Simulation summary

Task: estimate the r²SCAN result for trigonal BiO6PdPt (space group P-31c, no. 163).
Answer: principal EFG component Vzz at the Bi site -11.6 ×10²¹ V/m², Bi-site field-gradient asymmetry parameter 0.00, abs(CQ) for Bi 119 MHz, highest NQR transition frequency for Bi 19.8 MHz, principal EFG component Vzz at the O site -14.7 ×10²¹ V/m² and O-site field-gradient asymmetry parameter 0.04

Q: What does r²SCAN+rVV10 give for monoclinic La2Na3NpS6 (space group C2/m, no. 12)?
A: The principal EFG component Vzz at the La site is 5.15 ×10²¹ V/m², the La-site field-gradient asymmetry parameter is 0.04, the abs(CQ) for La is 25.7 MHz and the highest NQR transition frequency for La is 5.50 MHz.

Task: estimate the r²SCAN result for orthorhombic Cu2Ge3Sr3 (space group Cmcm, no. 63).
Answer: unscreened free-carrier plasma energy ħω_p 2.54 eV, minimum unscreened ħω_p over polarizations 1.31 eV, lowest plasmon energy 12.30 eV, solar energy absorption of an opaque layer 54 %, visible light transmittance of a 10 nm film 32 % and spectral extent of optical hyperbolicity 0.17 eV

Task: estimate the r²SCAN result for monoclinic BaCsP3 (space group C2/m, no. 12).
Answer: non-SOC r2SCAN band gap 0.92 eV